Computed values

SrMoF6 in C2/m, ε_biax = +1.5% in the (100) plane / OFR2 / near-Fermi-level density of states (DOS, window half-width ≈ 0.2 eV): 0.714 states/eV per atom / spin polarization near the Fermi level: 100 % / largest local magnetic moment (spin contribution): 1.690 Bohr magnetons
MgBi2Te4 in R-3m / r2SCAN+D3(BJ) / softest optical mode frequency at q = 0 (negative if unstable): 28.45 cm-1